First-principles data

* NaClF2 [P63/mmc]: r2SCAN shifted to the HSE06 gap E_onset (direct absorption, α = 1/μm) 5.47 eV, theoretical energy difference ΔE (absorption onset minus band gap) 1.27 eV, E_onset (direct absorption, α = 10/μm) 6.83 eV, optical absorption coefficient for vertical transitions at a wavelength of 589 nm 0.00 per μm, maximum theoretical PV efficiency for a 0.5-micrometer-thick absorber (direct absorption only) 0.0 %
* Sr2CaMgSe4 [P2/m]: r2SCAN+rVV10 me* 0.44 mₑ
* C13H17NO3S3 [P-1]: r2SCAN+rVV10 shortest H–O distance 0.98 Å, shortest H–N distance 1.02 Å, shortest C–H distance 1.08 Å, nearest-neighbour C–C distance 1.38 Å, shortest O–S distance 1.44 Å, shortest C–S distance 1.76 Å
* Y2MnFeCl2 [P3m1]: r2SCAN+rVV10 unscreened intraband plasma energy 1.83 eV, smallest principal Drude plasma energy ħω_p 0.03 eV, energy of the lowest plasmon mode 4.18 eV, interband threshold energy Eib 0.32 eV, energy width of the transparent range above the plasmon 0.00 eV, percentage of solar radiation absorbed by an opaque slab 64 %